Calculated properties

| formula | space group | system | theory | surface energy [J/m^2] |
|---|---|---|---|---|
| (110)-oriented CaLaIrCu surface | Amm2 | thickness t = 8.6 Å | GGA-PBEsol | 0.9 |